First-principles data

| Crystal | Space group | System | Theory | Remark | Result |
|---|---|---|---|---|---|
| tetragonal FeCo2Cd | No. 123 | - | PBEsol+SOC | - | electronic DOS in a window of about ±0.2 eV centered on the Fermi energy 0.939 states/eV per atom; maximum site-projected spin moment 2.777 Bohr magnetons; largest orbital moment magnitude on any atom 0.077 Bohr magnetons |
| monoclinic Sn7Ge5Si2 | No. 8 | - | r2SCAN | - | a-axis lattice constant 14.23 angstrom; b lattice parameter 4.301 angstrom; unit cell dimension c 12.96 angstrom; ρ 5.264 g cm⁻³; mean NN distance 2.544 angstrom; lattice angle β of the conventional cell 95.94 deg |
| cubic V3InN | No. 221 | - | PBEsol+DMFT | - | maximum PM-phase persistent d-shell moment 0.584 Bohr magnetons; largest instantaneous d-shell magnetic moment 1.966 Bohr magnetons; ratio of the quasiparticle effective mass to the band mass 1.633 |
| monoclinic Tl2NbBr6 | No. 12 | - | LAK | - | calculated band-gap energy 0.00 eV |
| rhombohedral ordered Cd0.8Hg0.2Se0.4Te0.6 | No. 160 | uniaxially strained by +1.2% along [11-20] | r2SCAN | - | calculated band-gap energy 0.29 eV |
| trigonal Mg2Hg3ZnS6 | No. 156 | at a pressure of 1 GPa | r2SCAN0 | - | calculated direct band gap 2.397 eV |
| trigonal Cd3BeSeTe3 | No. 156 | - | PET-OMat-S (machine-learned potential) | without LO-TO splitting | maximum zone-center phonon frequency (no LO-TO splitting) 442 cm^-1 |
| LiMgFeO3 | Imm2 | - | SCAN | doubtful: it includes the strain energy of another functional's geometry | E_f -2.33 eV/atom |
| rhombohedral TiNb3S6Se2 | No. 166 | - | HSE06 | - | electronic DOS in a window of about ±0.4 eV centered on the Fermi energy 0.360 states/eV per atom |
| tetragonal Zr2N2O | No. 139 | (100) biaxial strain, ε = +2% | LDA | - | calculated direct band gap 1.797 eV |
| tetragonal HfNbO4 | No. 119 | - | LDA | doubtful: it includes the strain energy of another functional's geometry | E_f -3.43 eV/atom |
| SrCuF4 | I41/a | - | optB88-vdW | - | calculated band-gap energy 0.95 eV |
| orthorhombic Ag2SnSe3 | No. 36 | (001) biaxial strain, ε = -3% | PET-OMAD-S (machine-learned potential) | - | cell volume per atom 26.1 Å3/atom |
| monoclinic Ni3Pd2Al | No. 12 | - | LDA | doubtful: it includes the strain energy of another functional's geometry | E_f -0.24 eV/atom |
| tetragonal MoPd7 | No. 139 | - | MEAM (force field) | - | min. optical phonon freq. at Γ (imag. as negative) 94.19 cm^-1 |
| rhombohedral ordered MnCo2Sn0.75Si0.25 | No. 166 | - | PBEsol+DMFT | - | maximum PM-phase persistent d-shell moment 3.489 Bohr magnetons; largest instantaneous d-shell magnetic moment 3.649 Bohr magnetons |
| rhombohedral LuBiC3N6 | No. 146 | (0001) biaxial strain, ε = +1% | PBEsol | - | harmonic mean of the directional hole effective masses 1.488 m_e; strain energy 0.640 meV atom⁻¹; mean in-plane stress σ∥ (positive = tensile) 0.805 GPa |
| monoclinic HfNiSi3 | No. 10 | - | HSE06 | - | calculated band-gap energy 0.00 eV |
| monoclinic Cr3Te2Se2 | No. 12 | - | r2SCAN | - | magnetization M 1.43 Bohr magnetons per atom |
| monoclinic VMoPd10 | No. 12 | - | PBEsol+DMFT | - | maximum PM-phase persistent d-shell moment 1.364 Bohr magnetons; largest instantaneous d-shell magnetic moment 2.277 Bohr magnetons; ratio of the quasiparticle effective mass to the band mass 1.630 |
| tetragonal ordered Mo0.25W0.75Co2 | No. 115 | - | HSE06 | - | electronic DOS in a window of about ±0.4 eV centered on the Fermi energy 0.389 states/eV per atom; DOS spin polarization near EF 3.24 %; maximum site-projected spin moment 2.112 Bohr magnetons |
| Hf8Cr | I4/mmm | - | WC | doubtful: it includes the strain energy of another functional's geometry | E_f 0.19 eV/atom |
| tetragonal Hf2ReRh | No. 123 | - | PBEsol | doubtful | ⟨vF⟩ 4.620 10⁵ m/s |
| tetragonal CaIn2Sb | No. 123 | - | PBEsol | doubtful | ⟨vF⟩ 7.585 10⁵ m/s |